DFT results

Within r2SCAN+DMFT at 600 K with a fixed double counting, Mn11Pb2As6 [P-3m1] (double counting: fixed, kelvin: 600) is found to have a share of the density of states projected onto magnetic ions at the poorer gap edge in dynamical mean-field theory (0 if there is no gap or a wide band sets it) of 0.00 %.

TaNbSb2 [C2/m] was studied in r2SCAN+rVV10, where its formation energy from the elements equals -0.21 eV/atom.

CuSnP [P-3m1] was studied in r2SCAN+rVV10, where its volume per atom equals 18.5 Å^3/atom.

Within r2SCAN+rVV10, MgZn2Be2Te5 [P-4m2] is found to have a volume per atom of 26.7 Å^3/atom.

Within DFT-HSE06, cubic CaZrF6 [Fm-3m] is found to have a computed smallest direct gap of 9.26 eV.

Within DFT-PBEsol, ZrMoGa3 [C2/c] is found to have a formation energy from the elements of -0.32 eV/atom.

Within DFT-r2SCAN, TaFeAl2 [Pmm2] is found to have a largest local moment of 0.97 Bohr magnetons, a magnetization of 0.00 T and a magnitude of the spin polarisation P at the Fermi energy of 10 %.

Within r2SCAN+rVV10, HfFe4As4 [P-3m1] is found to have a largest local moment of 2.99 Bohr magnetons, a magnetization of 0.00 T, a magnitude of the spin polarisation P at the Fermi energy of 0.00 % and an energy by which FM order is favored over the best competing order of -31.3 meV per magnetic atom.

Within DFT-r2SCAN, Co3C2 [C2/m] is found to have a theoretical density of 6.73 g/cm^3, a ΔE vs. competing phases of 79 meV per atom, an atomization energy per atom of 5.80 eV/atom and a density of states at the Fermi energy of 0.46 per eV per atom.

InGe3N3 [Pm] was studied in DFT-r2SCAN, where its theoretical density equals 5.74 g/cm^3, its ΔE vs. competing phases equals 69 meV per atom, its atomization energy per atom equals 4.11 eV/atom and its density of states at the Fermi energy equals 0.09 per eV per atom.

Within DFT-HSE06, Ac8Ru4O19 [P-4] is found to have a computed smallest direct gap of 2.00 eV.

Within r2SCAN+U, MnPoO3 [Ibca] is found to have a formation energy from the elements of -1.46 eV/atom.

Within DFT-HSE06, PrB2O4Cl [P2_1] (remark: 4f levels left out) is found to have a computed smallest direct gap of 6.29 eV.

Sb2Te2S [R-3m] was studied in r2SCAN+rVV10, where its shear modulus G equals 20 GPa and its Young modulus equals 49 GPa.

BCN [R-3m] was studied in DFT-r2SCAN, where its net magnetization equals 0.00 μB per atom.

Within DFT-r2SCAN, MgFeCu2 [P4/nmm] (remark: the magnetic order is undecided) is found to have a net magnetization of 0.70 μB per atom.

Co4BeSi8 [Pm-3m] was studied in DFT-r2SCAN, where its theoretical density equals 5.09 g/cm^3, its ΔE vs. competing phases equals 91 meV per atom, its atomization energy per atom equals 4.90 eV/atom and its density of states at the Fermi energy equals 0.16 per eV per atom.

FeSnSe3 [C222] was studied in HSE06+D3, where its computed smallest direct gap equals 1.96 eV and its theoretical density equals 5.29 g/cm^3.

cubic CaTiO3 was studied in DFT-r2SCAN, where its bulk modulus B equals 195 GPa. Measurements on CaTiO3 (Pnma) find a bulk modulus of 176 GPa.

CoTa2S6 [P-1] was studied in r2SCAN+rVV10, where its volume per atom equals 19.6 Å^3/atom.

Ir4Ge3 [C2/m] was studied in DFT-r2SCAN, where its theoretical density equals 15.13 g/cm^3, its ΔE vs. competing phases equals 57 meV per atom, its atomization energy per atom equals 5.96 eV/atom and its density of states at the Fermi energy equals 0.58 per eV per atom.

Within DFT-r2SCAN, Th2IrS [Cmcm] is found to have a net magnetization of 0.00 μB per atom.

Ba3Cu2Ga [P3m1] was studied in DFT-r2SCAN, where its largest local moment equals 0.08 Bohr magnetons, its magnetization equals 0.00 T, its magnitude of the spin polarisation P at the Fermi energy equals 1 % and its energy by which FM order is favored over the best competing order equals 26 meV per magnetic atom.

a cubic perovskite PbZrO3(100) slab was studied in DFT-r2SCAN, where its γ_surf equals 0.67 J/m^2.

AcPtPO [I4/mmm] (spin polarization neglected) was studied in r2SCAN+rVV10, where its formation energy from the elements equals -2.11 eV/atom.

TiRuO4 [I41/a] was studied in DFT-r2SCAN, where its formation energy from the elements equals -2.21 eV/atom.

Within DFT-r2SCAN, Sr2RuO5 [C2/c] is found to have a volume per atom of 13.2 Å^3/atom.

FeTa2Te6 [C2/m] was studied in r2SCAN+rVV10 (remark: the magnetic order is undecided), where its largest local moment equals 2.64 Bohr magnetons, its magnetization equals 0.00 T, its magnitude of the spin polarisation P at the Fermi energy equals 0.00 % and its energy by which FM order is favored over the best competing order equals -2 meV per magnetic atom.

Hf2IrAuGe2 [P2_1/m] was studied in DFT-r2SCAN, where its net magnetization equals 0.00 μB per atom.

Lu3InC [Pm-3m] was studied in DFT-PBEsol, where its volume per atom equals 20.9 Å^3/atom.

Within DFT-HSE06, B6Sb [R-3m] is found to have a computed band gap of 2.94 eV.

Within DFT-HSE06, AuPO3 [Pnna] is found to have a computed band gap of 3.01 eV.